First-principles data

DFT (r2SCAN) predicts that Au replacing Zn (Au_Zn) (site 2 of 3) in orthorhombic lanthanum zinc aluminum silicide (La₂Zn₄Al₃Si) (No. 21) (1 in 12) has a substitution energy of -0.9 eV.
DFT (PBEsol) predicts that a tetragonal AgGeInO₄(1 0 0) slab (No. 82) (13.5 Å film) has a surface energy per unit area of 0.7 J/m2.
DFT (r2SCAN) gives a monoclinic intermetallic In₈Sn₃(1 0 0) slab (No. 12) (10.2 Å film) a N(E) within ~0.2 eV of EF of 0.382 states/eV per atom.
HISS gives a (112̄0) slab of trigonal lithium manganese iridium oxide (LiMnIrO₆) (No. 149) (5.0 Å film) a computed bandgap of 2.6 eV.
r2SCAN+rVV10 gives Cl replacing S (Cl_S) in triclinic AgSO₄ (silver(II) sulphate) (No. 2) (1 in 6) a N(E) within ~0.4 eV of EF of 0.319 states/eV per atom.
r2SCAN+rVV10 predicts that Re replacing Sb (Re_Sb) (site 2 of 3) in trigonal SbTe (No. 164) (1 in 18) has a substitution energy of 1.6 eV.
HSE06+D3(BJ) gives Bi substituting for As in ScAsS3 (Pnma) (1 in 8) a computed widest gap in the density of states around EF of 1.411 eV and a computed E_LUMO − E_HOMO of 1.411 eV.
DFT (PBEsol) gives CrWCN (P3m1) a N(E) within ~0.4 eV of EF of 0.505 states/eV per atom.
MACE-MPA-0 (machine-learned potential) gives Cd3TeSe2 (C2) an excess enthalpy over a mechanical mixture of P3121 CdTe and P3121 CdSe of 13.86 meV/atom.
DFT (r2SCAN) gives a (11-20) film of BaAlSnH (about 11 Å thick (on the ordered crystal's own axes), with F for the outermost H) a VBM depth below vacuum of 4.0 eV.
DFT (LDA) gives the (110) surface of Cr3Si4 (I4/mmm) (8.5 Å film) a N(E) within ~0.2 eV of EF of 0.539 states/eV per atom.
PET-OMAD-S (machine-learned potential) predicts that a neutral Si-on-Mg antisite defect (Si_Mg) in tetragonal magnesium lanthanum silver silicide (MgLaAgSi₂) (No. 119) (25-atom cell, from the pure elements) has a defect formation energy of 1.0 eV.
r2SCAN+D3(BJ) predicts that ZrSnSe4 (C2/m) has an a of 13.90 Å, a b-axis lattice constant of 3.794 Å, a lattice constant c of 6.688 Å, a calculated density of 5.572 g/cc, a mean nearest-neighbour distance of 2.691 Å and a lattice parameter β (conventional cell) of 117.4 deg.
hybrid DFT (HSE06) predicts that BaSrAg2Au2Sn2Se8 (P2) has a computed bandgap of 1.2 eV.
hybrid DFT (HSE06) gives S replacing Br (S_Br) (site 2 of 2) in monoclinic iron zirconium bromide (FeZrBr₆) (No. 12) (1 in 24) a computed E_LUMO − E_HOMO of 1.281 eV and a total magnetization of the cell of 1 Bohr magnetons.
DFT (r2SCAN) predicts that a (1 1 0) slab of tetragonal gallium aluminum antimonide (GaAlSb₂) (No. 122) (8.7 Å film) has a computed direct gap Eg,dir of 1.424 eV.